Simulation summary

We ran r2SCAN+rVV10 on an N atom (in C6H18N3Sn; bonded to 2 C and Sn, and to Hf of the surface; one of 2 alike) of the adsorbed product of the step Sn(NMe2)4 → Sn(NMe2)3* + NMe2* on bare, unpassivated ($\bar{1}$11) surface of the monoclinic polymorph of HfO$_2$ (surface coverage 0.76 nm⁻²) (remark: the product may have lower forms) and found that its d$_{min}$(N–C) is 1.46 Å, its longest N–C bond is 1.47 Å, its bond distance R(N–Sn) is 2.13 Å, its adsorbate–surface N–Hf bond length is 2.39 Å and its vertical offset Δz from the highest non-H atom of the pre-adsorption surface is 1.4 Å.